First-principles data

At the GGA-PBEsol level, CuNiO2 [P-4m2] (2 + 2 superlattice) shows an incompressibility of 186 GPa.
At the HSE level, Pt2Pd2Ni2AlGa [Pmmm] (1 + 1 superlattice) (remark: doubtful) shows an average volume per atom of 14 Å3/atom.
At the WC level, ordered Hf₀.₅Zr₀.₅RhPdAg [Pmmm] ((1+1) SL) shows a near-Fermi-level density of states (DOS, window half-width ≈ 0.4 eV) of 0.327 states/eV per atom.
According to HSE, Mo₂Ag₂CuAl₃ [P4mm] has an average volume per atom of 15 Å3/atom.
At the GGA-PBEsol level, Zr₂CuAs₂ [P6₃/mmc] shows a near-Fermi-level density of states (DOS, window half-width ≈ 0.4 eV) of 0.506 states/eV per atom.
At the WC level, Cu₂Al₃ [P-3m1] shows a near-Fermi-level density of states (DOS, window half-width ≈ 0.4 eV) of 0.264 states/eV per atom.
According to GGA-PBEsol, SrCoPdGa [Pmm2] (1 + 1 superlattice) has an average volume per atom of 20 Å3/atom.
According to r²SCAN, ordered Ta₀.₅Nb₀.₅RuCoAl [P-4m2] ((1+1) SL) has an average volume per atom of 14 Å3/atom.
At the SevenNet-0 (machine-learned potential) level, Ti₂ZnO [Cmcm] shows a ΔH_f of -1.3 eV/atom.
According to SevenNet-l3i5 (machine-learned potential), CoPdMnNi [R-3m] (2 + 2 superlattice) has a ΔH_f of 0.1 eV/atom.
At the rev-vdW-DF2 level, ZrTa₂MoS₈ [Cm] shows a near-Fermi-level density of states (DOS, window half-width ≈ 0.4 eV) of 0.529 states/eV per atom.
In experiments on BAs (F-43m), the refractive index is 3.29 (zincblende, 298 K). At the DD-PBE0 level, cubic BAs shows a photon energy at which the absorption coefficient reaches 10 μm⁻¹ of 3.975 eV, a spectral reflectance at 589 nm of 26.41 %, a n at 589 nm of 3.115, an extinction coefficient κ (λ = 589 nm) of 0.000, a n at 193 nm of 4.954 and an extinction coefficient κ (λ = 193 nm) of 4.233.
According to OFR2, TlF [Cmcm] has a computed band gap of 2.1 eV.
According to TM, V₃Mo₃RhGa [R3] ((1+1) SL) has a ΔH_f of -0.2 eV/atom.
According to GGA-PBEsol, PdCuTe₂Se₂ [P2/m] ((1+1) SL) has a computed band gap of 0.0 eV.
At the GGA-PBEsol level, Ta2MoFe [P4/mmm] shows a ΔH_f of -0.2 eV/atom.